Computed values

[HSE06] Cu₂MnHfS₄ (space group I4̄2m, #121), biaxially strained by +2% in the (010) plane, cell otherwise fixed: mh* (harmonic average over directions) = 1.379 m_0, maximum atom-resolved spin moment = 4.493 Bohr magnetons, E_strained − E_unstrained = 7.389 meV/atom, mean biaxial stress (tension positive) = 2.727 GPa
[PBEsol] hexagonal La2O3 (space group P-3m1), +1% uniaxial strain along [11-20] (remark: doubtful): mh* (harmonic average over directions) = 1.519 m_0